At the r²SCAN+rVV10 level, the reaction Zn-O + HCl → Zn-Cl + H-O of one molecule with one Zn-O bond in amorphous InGaZnO$_{4}$ network (at one 1.97 Å bond picked for a low product, with the attacked Zn bonded to 4 O, and the leaving O to 2 Zn and 2 In at angles of 84°, 113° and 166° to the bond, before the molecule comes) (remark: a learned potential made the glass) shows a partial charge of the attacked zinc from Bader analysis of 1.29 e and a Bader charge on the leaving O atom of -1.28 e.